otherwise H-terminated Si(001)-2×1, band of the rock of SiH3 bonded to Ge (2 modes per cell) at the reacting site after the step SiH3CH3(g) → SiH3* + CH3* (at neighbouring atoms of two dimers in one row (bare Ge and bare Ge)), slab model with a cell area of 2.4 nm²
functional: GGA-PBEsol
remark: not checked against measurements; the product may have lower forms; rough, from few k-points
IR intensity per cell summed over both in-plane directions: 14 km/mol